First-principles data

- Ir (iridium) (Fm-3m), freestanding 1.16-nm-thick (100)-oriented thin film, 6 atomic planes, ordered array of 6.7 F adatoms per nm² on the upper surface, at 300 K, current flow in the [001] direction: PBEsol + non-self-consistent spin-orbit coupling on rescaled r2SCAN geometries (remark: not checked against measurements) Sharvin conductance per unit width 17.1 G₀/nm, specific ballistic conductance Gb/A 1.15 ×10¹⁵ S/m², ratio of ballistic conductance per cross-sectional area to that of the bulk 0.591, conductivity normalised by its bulk value at the same constant τ 0.357, ballistic conductance relative to the clean film along the same crystal direction 0.755